Ti2WMoSe8 [Imm2], Cd substituting for Ti, 1 in 4 by rVV10 => N(E) within ~0.4 eV of EF 0.321 states/eV per atom
La2Cu3Ga4Ge [P-4m2] by rMS-RPBEl => N(E) within ~0.4 eV of EF 0.402 states/eV per atom
Ti2Mo2Ru [I4/mmm], Zr substituting for Ti, 1 in 10 by hybrid DFT (HSE06) => N(E) within ~0.4 eV of EF 0.423 states/eV per atom
Au8Pd3 [#12] by hybrid DFT (HSE06) => N(E) within ~0.4 eV of EF 0.227 states/eV per atom
As3Sn3Y10 [#189] by r2SCAN+D3(BJ) => N(E) within ~0.4 eV of EF 0.648 states/eV per atom
Cu2O4Y [#15], Cu-site Ni, 1 out of 8 by hybrid DFT (HSE06) => N(E) within ~0.4 eV of EF 0.000 states/eV per atom, total spin moment ms of the cell 3 μB, maximum site-projected spin moment 0.711 μB
PtSi2Zr2 [#12], Zr-site Hf, 1 out of 14 by BEEF-vdW => N(E) within ~0.4 eV of EF 0.552 states/eV per atom
Ba2InSr [#99] by DFT (PBEsol) => N(E) within ~0.4 eV of EF 1.185 states/eV per atom
Rh3Pt5 [C2] by r2SCAN+SOC => N(E) within ~0.4 eV of EF 1.460 states/eV per atom
NNi2Si2Sr [#139], Sr-site La, 1 out of 5 by vdW-DF => N(E) within ~0.4 eV of EF 0.371 states/eV per atom
Al3Au2Y3 [#189] by DFT (PBEsol) => N(E) within ~0.4 eV of EF 0.617 states/eV per atom
InNb12Pd3 [#47], neutral Pd vacancy (site 1 of 2), simulation box of 32 atoms by r2SCAN-L => N(E) within ~0.4 eV of EF 1.106 states/eV per atom
ordered Sn0.5Ge0.4Si0.1 [#8], neutral Sn vacancy (site 5 of 5), simulation box of 30 atoms by hybrid DFT (HSE06) => N(E) within ~0.4 eV of EF 0.218 states/eV per atom
CaAl4 [I4/mmm], Cd substituting for Ca, 1 in 9 by BEEF-vdW => N(E) within ~0.4 eV of EF 0.349 states/eV per atom
AuV [#129] by DFT (PBEsol) => N(E) within ~0.4 eV of EF 1.111 states/eV per atom
NaS2Tm [#166], Tm-site Zr, with 25% zirconium by SCAN+rVV10 => N(E) within ~0.4 eV of EF 0.328 states/eV per atom, spin polarization ratio near the Fermi energy -88.59 %, total spin moment ms of the cell 5 μB, maximum site-projected spin moment 1.669 μB